Computed values

elementary step N<sub>2</sub>H<sub>4</sub>* ⟶ NH<sub>2</sub>NH* + H* on a Ru(10-15) surface precovered with 2,4-dimethylpentadienyl (C7H11) at 1.2 nm⁻², 1.69 nm² cell, dmpd: 2,4-dimethylpentadienyl by harmonic transition-state theory on optB88-vdW//rev-vdW-DF2 (remark: the same calculation in rev-vdW-DF2 missed its lab check on clean surfaces' barriers) -> log10 of the forward rate constant in s⁻¹ (200 °C) 9.0, log10 of the forward rate constant in s⁻¹ (300 °C) 9.7, log10 of the forward rate constant in s⁻¹ (400 °C) 10.3, log10 of the backward rate constant in s⁻¹ (300 °C, per site at unit coverages) 3.8
dissociation of adsorbed HCOOH to adsorbed COOH and H on Rh(111) with 1.9 preadsorbed acetylacetonate ligands per nm², 1.57 nm² cell, acac: acetylacetonate by harmonic transition-state theory on r2SCAN+rVV10//rev-vdW-DF2 (remark: the same calculation in rev-vdW-DF2 missed its lab check on clean surfaces' barriers; the slab's lower magnetic state isn't used) -> log10 of the forward rate constant in s⁻¹ (200 °C) 10.6, log10 of the forward rate constant in s⁻¹ (300 °C) 10.9, log10 of the forward rate constant in s⁻¹ (400 °C) 11.1, log10 of the backward rate constant in s⁻¹ (300 °C, per site at unit coverages) 2.8
dissociation of adsorbed CH<sub>3</sub>OH to adsorbed CH<sub>3</sub>O and H on Ir(111) with 1.9 preadsorbed acetylacetonate ligands per nm², 1.61 nm² cell, acac: acetylacetonate by harmonic transition-state theory on RPBE//rev-vdW-DF2 (remark: the barrier may be too high, as the path starts above the reactants' lowest state; the reactant is unbound in this method, so this means little) -> log10 of the forward rate constant in s⁻¹ (200 °C) 8.7, log10 of the forward rate constant in s⁻¹ (300 °C) 9.5, log10 of the forward rate constant in s⁻¹ (400 °C) 10.1
reaction Mo((CH3)3CN)2(N(CH3)2)2* → Mo(CH3C(CH2)(CH3)N)((CH3)3CN)(N(CH3)2)2* + H* on Mo(110) precovered with 2.3 (CH3)3CN per nm², supercell area of 1.75 nm² by harmonic transition-state theory on r2SCAN+rVV10//rev-vdW-DF2 (remark: the same calculation in rev-vdW-DF2 missed its lab check on clean surfaces' barriers; may be too fast, as any rise to the separated fragments isn't counted) -> log10 of the forward rate constant in s⁻¹ (200 °C) 7.1, log10 of the forward rate constant in s⁻¹ (300 °C) 8.2, log10 of the forward rate constant in s⁻¹ (400 °C) 9.0